formula	space group	system	method	remark	near-Fermi-level density of states (DOS, window half-width ≈ 0.2 eV) [states/eV per atom]
hcp Mg	P63/mmc	(0001) surface, 10.3 Å film	PBE+D3(BJ)	doubtful	0.482
TaMo	Pm-3m	(110) surface, 9.0 Å film	DFT-PBEsol	-	0.818